Compound	System	Method	Remark	Quadrupole coupling C_Q of ¹⁷O [MHz]	Field-gradient asymmetry η
amorphous InGaZnO4	O atom (bonded to 2 In and 1 Ga; 2.86 Å from the defect) at an O vacancy (charge 0; the missing O was bonded to 2 Ga and 1 Zn; nearest metals Ga at 1.1 Å, Zn at 2.1 Å, Ga at 2.8 Å, Ga at 3.0 Å and Ga at 3.2 Å)	r2SCAN	such values missed their lab check; a learned potential made the glass	5.25	0.40